Compound	Space group	Case	Functional	Result
K$_{3}$BiTe$_{3}$	P2$_{1}$3	-	r²SCAN	ρ$_{calc}$ 4.14 g/cm^3; decomposition energy ΔE$_{d}$ (compound minus competing phases) -18 meV per atom; cohesive energy of the solid 2.63 eV per atom
BTe	R-3m	-	HSE	computed band-gap energy 2.0 eV
V$_{3}$MoO$_{6}$	R3	ion: Cu, by: interstitial, directions: 1	a search for hops corrected in HSE06 (with a learned potential, which alone relaxed some or all structures)	copper interstitial migration energy along the most favorable pathway (HSE06) 1.899 eV
IrPt	R$\bar{3}$m	(0001) surface plane	RPBE	E$_{ads}$(H) from RPBE -0.188 eV; RPBE E$_{ad}$(CO) -1.14 eV; RPBE-calculated ΔE$_{ads}$(H) − ΔE$_{ads}$(CO) 0.95 eV